Calculated properties

When Ti in an interstitial position (Ti_i) in monoclinic HfO2 (charge +1, spin 1/2, about Ci symmetry, nucleus: Hf with 7 O at 2.03 to 2.24 Å, 3.3 Å from the atom with the most spin, mean of 2 alike) is calculated with DFT-HSE06 (remark: hardly checked against measurements for such a metal; the isotropic part lacks core polarization), the isotropic hyperfine coupling constant of ¹⁷⁷Hf is 2.45 MHz and the dipolar ¹⁷⁷Hf hyperfine coupling constant T (A∥ = a_iso + 2T) is 0.17 MHz.